DFT results

SnCu3Cs2F12 [P21/c]; r2SCAN; wavenumber of the softest optical mode at Γ across the two spin configurations 28 cm-1; spin-phonon shift at the Brillouin zone centre 13 cm-1
MoLiO2 [C2/m]; r²SCAN+U; wavenumber of the softest optical mode at Γ across the two spin configurations 118 cm-1; spin-phonon shift at the Brillouin zone centre 34 cm-1
MnKHTe [Cmcm]; r²SCAN+rVV10; wavenumber of the softest optical mode at Γ across the two spin configurations -52 cm-1
MnMo2O4 [Fd-3m]; r²SCAN+U; wavenumber of the softest optical mode at Γ across the two spin configurations 141 cm-1; spin-phonon shift at the Brillouin zone centre 87 cm-1
RuTiO4 [Cmmm]; r2SCAN; wavenumber of the softest optical mode at Γ across the two spin configurations -99 cm-1